First-principles data

La3AlS6 (Cmc21) by hybrid DFT (HSE06) → formation energy per atom -2.2 eV atom⁻¹